Simulation summary

compound, space group, case, experimental value, method, remark, result
ordered CdS0.75Se0.25, Cm, -, -, GW (G0W0@HSE06), -, theoretical bandgap 2.0 eV
AuClO, R-3, "neutral antisite Cl on the Au sublattice, 36-site supercell", -, DFT-HSE06, -, theoretical widest gap in the density of states around EF 2.319 eV; theoretical E_gap (HOMO-LUMO) 2.319 eV
K2Na2ThO4, C2/m, "(001) surface, 14.2 Å film", -, DFT-HSE06, -, VBM depth below vacuum 3.4 eV
GeTaY, P4/nmm, "(1 0 0)-oriented surface, 10.0 Å thick film", -, vdW-DF3-opt1, -, "near-Fermi-level density of states (DOS, window half-width ≈ 0.2 eV) 0.957 states/eV per atom"
1T'-TaTe2, C2/m, "Hf substituting for Ta (site 1 of 2), substitution level 1/9", -, r2SCAN+D3(BJ), -, unit cell dimension a 14.87 Å; b lattice parameter 3.675 Å; c 9.453 Å; average distance from the impurity site to the 6 nearest atoms 2.873 Å; per-atom volume change ΔV/V0 1.244 %
AsLa2Te, R3m, "I substituting for Te, substitution level 1/13", -, SCAN+rVV10, -, "near-Fermi-level density of states (DOS, window half-width ≈ 0.4 eV) 0.497 states/eV per atom"
AuCdRbS2, Pcca, "(0 0 1)-oriented surface, 7.0 Å thick film", -, vdW-DF3-opt1, -, electron affinity (EA) 3.0 eV
La9ScSn2, P4/mmm, "neutral La vacancy (site 3 of 4), 24-site supercell", -, DFT-PBEsol, -, "near-Fermi-level density of states (DOS, window half-width ≈ 0.4 eV) 1.349 states/eV per atom"
ZrS2, R-3m, "sheet, 1 layer", -, HSE06+D3, -, energy of cleavage 0.2 J m⁻²
AlCoCu5, R3m, "(11-20)-oriented surface, 3.8 Å thick film", -, MACE-MPA-0 (machine-learned potential), -, specific surface energy 1.5 J m⁻²
CaN2Si, I-42d, "(1 1 0)-oriented surface, 9.2 Å thick film", -, DFT (LDA), doubtful: it includes the strain energy of another functional's geometry, specific surface energy 1.9 J m⁻²
GaInPt, F-43m, -, -, N12, doubtful, "near-Fermi-level density of states (DOS, window half-width ≈ 0.4 eV) 0.361 states/eV per atom"
Co3Zn, R-3m, "(10-10)-oriented surface, 6.5 Å thick film", -, DFT-PBEsol, -, "near-Fermi-level density of states (DOS, window half-width ≈ 0.2 eV) 1.133 states/eV per atom; spin polarisation in the vicinity of the Fermi level -60.78 %; largest atomic spin magnetic moment 1.837 Bohr magnetons"
Sr2ScZrO6, P21/c, "(010) surface, 11.6 Å film", -, GAM, doubtful: it includes the strain energy of another functional's geometry, specific surface energy 0.9 J m⁻²
ordered Zr3Ga0.5Al0.5, P-6m2, -, -, r2SCAN+SOC, -, "near-Fermi-level density of states (DOS, window half-width ≈ 0.4 eV) 0.837 states/eV per atom"
ringwoodite (Mg2O4Si), -, -, "Mg2O4Si (forsterite, Pnma): band gap 8.7 eV (300 K, normal-incidence specular reflectance)", DD-RSH-CAM, -, theoretical widest gap in the density of states around EF 9.363 eV; theoretical E_gap (HOMO-LUMO) 9.363 eV
HfPtSr, P4/nmm, "(1 0 0)-oriented surface, 11.7 Å thick film", -, rev-vdW-DF2, -, E_vac − EF 3.3 eV
Ag3AuSb4Sn4, P-43m, -, -, DFT (LDA), -, theoretical bandgap 0.0 eV
Ba2TiNbO6, Fm-3m, "neutral H interstitial, 30-atom cell, from the pure elements", -, r2SCAN+rVV10+SOC, -, defect formation energy 1.9 eV
CoGe2IrLa, I-4m2, "(1 0 0)-oriented surface, 6.1 Å thick film", -, GAM, -, theoretical bandgap 0.0 eV
Al4N3P, Cmc2_1, "neutral H interstitial defect, 48-atom cell, chemical potentials of the pure elements", -, DFT-r2SCAN, -, defect formation energy 1.6 eV
BrCsF2Sn, Cm, -, -, HSE12s, -, theoretical bandgap 3.8 eV
ScHf2Ga9, P4/mmm, -, -, HISS, -, "near-Fermi-level density of states (DOS, window half-width ≈ 0.4 eV) 0.279 states/eV per atom"
hexagonal OZr, -, "Li substituting for Zr (3-fold site), substitution level 1/18", -, DFT-PBEsol, -, "near-Fermi-level density of states (DOS, window half-width ≈ 0.4 eV) 0.234 states/eV per atom"